DFT results

Compound  System  Method  Remark  Result
polar Pca2₁ Hf$_{0.5}$Zr$_{0.5}$O$_2$ with cation-site fractions of 6.25% La and 6.25% Ta  (001) film, 0% biaxial strain, Hf$_{14}$Zr$_{14}$La$_2$Ta$_2$O$_{64}$ SQS cell, homogeneous polarization switching via the tetragonal phase  PBEsol  not checked against measurements; probably an upper bound  switching barrier 41.1 meV per formula unit
wurtzite GaN with 33.3% Gd on the cation sublattice  (0001) film, +3% biaxial strain, one Ga$_{32}$Gd$_{16}$N$_{48}$ SQS, lowest-barrier unconstrained switching path found, 48 f.u.  LDA  not checked against measurements  switching barrier 48.9 meV per formula unit
polar Pca2₁ HfO$_2$ with cation-site fractions of 6.25% Y and 6.25% Ta  (001) film, -2% biaxial strain, one Hf$_{28}$Y$_2$Ta$_2$O$_{64}$ SQS, lowest-barrier unconstrained switching path found, 32 f.u.  r2SCAN+rVV10  not checked against measurements; the path passes a structure below both polar states  switching barrier 33.8 meV per formula unit
Hf$_{0.5}$Zr$_{0.5}$O$_2$:(Y,F) in the polar Pca2₁ phase, 12.5% cation-site Y and 6.25% anion-site F  σ = 0, one Hf$_{14}$Zr$_{14}$Y$_4$O$_{60}$F$_4$ SQS supercell, coherent polarization reversal with polar/spacer layer exchange  LDA  not checked against measurements  switching barrier 73.8 meV per formula unit; energy of the reversed state relative to the start, with the dopants left in place 63.6 meV per formula unit; spontaneous polarization (half the charge switched along c) 50.1 μC/cm²
Na-In co-doped wurtzite ZnO with 25% Na and 25% In on the cation sites  stress-free, single Zn$_{24}$Na$_{12}$In$_{12}$O$_{48}$ special quasirandom structure, lowest-barrier path found without constraints for polarization reversal in 48 formula units  PBEsol  not checked against measurements  switching barrier 15.3 meV per formula unit
polar orthorhombic (Pca21) HfO2 with Sc on 6.25% of the cation sites and compensating vacancies on 1.56% of the O sites  (001) film at 0% biaxial strain, one quasi-random Hf30Sc2O63 cell, uniform polarization reversal with oxygen crossing the cation planes, through Pbcm  r²SCAN  not checked against measurements  switching barrier 179.5 meV per formula unit; energy of the reversed state relative to the start, with the dopants left in place 1.9 meV per formula unit; spontaneous polarization (half the charge switched along c) 68.6 μC/cm²
wurtzite AlN with O on 6.25% of the anion sites and compensating vacancies on 2.08% of the cation sites  (0001) film at +2% biaxial strain, Al47N45O3 cell, uniform polarization reversal through the layered hexagonal structure  r2SCAN+rVV10  not checked against measurements  switching barrier 260.4 meV per formula unit; energy of the reversed state relative to the start, with the dopants left in place 0.0 meV per formula unit
wurtzite AlN with Ca on 16.7% of the cation sites and Si on 16.7% of the cation sites  (0001) film at +3% biaxial strain, one quasi-random Al32Ca8Si8N48 cell, lowest unconstrained path found for polarization reversal in 48 formula units  r²SCAN  not checked against measurements  switching barrier 56.8 meV per formula unit
In-La co-doped wurtzite AlN with 16.7% In and 16.7% La on the cation sites  zero external stress, single Al$_{32}$In$_8$La$_8$N$_{48}$ SQS cell, concerted ferroelectric switching via layered hexagonal geometry  HSE06 on r2SCAN+rVV10 geometries  not checked against measurements  switching barrier 324.1 meV per formula unit
polar orthorhombic (Pca21) Hf0.75Zr0.25O2 with Ga on 12.5% of the cation sites and compensating vacancies on 3.12% of the O sites  stress-free, one quasi-random Hf21Zr7Ga4O62 cell, lowest unconstrained path found for polarization reversal in 32 formula units  r²SCAN  not checked against measurements  switching barrier 49.7 meV per formula unit
wurtzite AlN with Fe on 4.17% of the cation sites  stress-free, one quasi-random Al46Fe2N48 cell, uniform polarization reversal through the layered hexagonal structure  r2SCAN+rVV10  not checked against measurements  switching barrier 221.5 meV per formula unit; energy of the reversed state relative to the start, with the dopants left in place 0.0 meV per formula unit; spontaneous polarization (half the charge switched along c) 134.7 μC/cm²
polar Pca2₁ Hf$_{0.5}$Zr$_{0.5}$O$_2$ with cation-site fractions of 6.25% Y and 6.25% Ta  Hf$_{14}$Zr$_{14}$Y$_2$Ta$_2$O$_{64}$ SQS (one configuration), (001) film strained biaxially by 0%, collective polarization reversal with role reversal of polar and spacer layers  HSE06 on r2SCAN+rVV10 geometries  not checked against measurements  switching barrier 50.6 meV per formula unit
B-Lu co-doped wurtzite AlN with 4.17% B and 4.17% Lu on the cation sites  stress-free, single Al$_{44}$B$_2$Lu$_2$N$_{48}$ special quasirandom structure, lowest-barrier path found without constraints for polarization reversal in 48 formula units  HSE06 on r2SCAN+rVV10 geometries  not checked against measurements  switching barrier 76.8 meV per formula unit
polar orthorhombic ZrO$_2$ (space group 29) with cation-site Eu at 6.25% and compensating O vacancies on 1.56% of the O sublattice  σ = 0, one Zr$_{30}$Eu$_2$O$_{63}$ SQS supercell, coherent polarization reversal with polar/spacer layer exchange  r2SCAN+rVV10  not checked against measurements  switching barrier 19.7 meV per formula unit; energy of the reversed state relative to the start, with the dopants left in place 5.7 meV per formula unit; spontaneous polarization (half the charge switched along c) 47.3 μC/cm²
Zn-Sn co-doped wurtzite AlN with 4.17% Zn and 4.17% Sn on the cation sites  stress-free, single Al$_{44}$Zn$_2$Sn$_2$N$_{48}$ special quasirandom structure, lowest-barrier path found without constraints for polarization reversal in 48 formula units  r2SCAN+rVV10  not checked against measurements  switching barrier 91.2 meV per formula unit
polar Pca2₁ ZrO$_2$ with cation-site fractions of 6.25% Sc and 6.25% V  zero external stress, single Zr$_{28}$Sc$_2$V$_2$O$_{64}$ SQS cell, concerted ferroelectric switching via tetragonal geometry  PBEsol  not checked against measurements  switching barrier 14.3 meV per formula unit; energy of the reversed state relative to the start, with the dopants left in place 0.6 meV per formula unit; spontaneous polarization (half the charge switched along c) 44.5 μC/cm²
Be-Hf co-doped wurtzite GaN with 16.7% Be and 16.7% Hf on the cation sites  stress-free, single Ga$_{32}$Be$_8$Hf$_8$N$_{48}$ special quasirandom structure, lowest-barrier path found without constraints for polarization reversal in 48 formula units  PBEsol  not checked against measurements  switching barrier 70.4 meV per formula unit
polar orthorhombic ZrO$_2$ (space group 29) with cation-site Tb at 6.25% and compensating O vacancies on 1.56% of the O sublattice  zero external stress, single Zr$_{30}$Tb$_2$O$_{63}$ SQS cell, concerted ferroelectric switching via tetragonal geometry  r2SCAN+rVV10  not checked against measurements  switching barrier 27.3 meV per formula unit; energy of the reversed state relative to the start, with the dopants left in place 14.1 meV per formula unit; spontaneous polarization (half the charge switched along c) 47.9 μC/cm²
polar orthorhombic (Pca21) HfO2 with Sc on 12.5% of the cation sites and compensating vacancies on 3.12% of the O sites  (001) film at +2% biaxial strain, one quasi-random Hf28Sc4O62 cell, uniform polarization reversal with oxygen crossing the cation planes, through Pbcm  HSE06 on r2SCAN+rVV10 geometries  not checked against measurements; includes an atom's hop to another site  switching barrier 192.3 meV per formula unit
wurtzite ZnO with Mn on 8.33% of the cation sites  stress-free, one quasi-random Zn44Mn4O48 cell, lowest unconstrained path found for polarization reversal in 48 formula units  HSE06 on r2SCAN+rVV10 geometries  not checked against measurements; a structure has almost no gap, so the k-mesh may be too coarse  switching barrier 54.3 meV per formula unit
polar Pca2₁ ZrO$_2$ with cation-site fractions of 3.12% Zn and 3.12% W  σ = 0, one Zr$_{30}$ZnWO$_{64}$ SQS supercell, coherent polarization reversal with polar/spacer layer exchange  PBEsol  not checked against measurements; another path to the same state is lower  switching barrier 85.8 meV per formula unit
polar Pca2₁ ZrO$_2$ with cation-site fractions of 6.25% La and 3.12% Mo  σ = 0, one Zr$_{29}$La$_2$MoO$_{64}$ SQS supercell, coherent polarization reversal with polar/spacer layer exchange  PBEsol  not checked against measurements  switching barrier 26.7 meV per formula unit; energy of the reversed state relative to the start, with the dopants left in place 3.9 meV per formula unit; spontaneous polarization (half the charge switched along c) 51.6 μC/cm²
polar orthorhombic ZrO$_2$ (space group 29) with cation-site La at 6.25% and compensating O vacancies on 1.56% of the O sublattice  (111) epitaxial film, biaxial strain of 0%, alloy modelled by one Zr$_{30}$La$_2$O$_{63}$ SQS, spatially uniform switching by oxygen transit through the metal planes, via Pbcm  r²SCAN  not checked against measurements  switching barrier 135.0 meV per formula unit; energy of the reversed state relative to the start, with the dopants left in place 5.5 meV per formula unit; spontaneous polarization (half the charge switched along c) 66.8 μC/cm²
Zn-Hf co-doped wurtzite GaN with 16.7% Zn and 16.7% Hf on the cation sites  film orientation (0001), biaxial strain -2%, one Ga$_{32}$Zn$_8$Hf$_8$N$_{48}$ SQS, switching path: uniform, via layered hexagonal  LDA  not checked against measurements  switching barrier 473.3 meV per formula unit; energy of the reversed state relative to the start, with the dopants left in place -3.9 meV per formula unit; spontaneous polarization (half the charge switched along c) 135.6 μC/cm²